Calculated properties

IrCo4 [C2/m] by DFT (PBEsol) => density of states within about 0.4 eV of the Fermi energy 1.425 states/eV per atom, spin polarisation near the Fermi level -23.62 %, maximum local spin moment 1.506 μ_B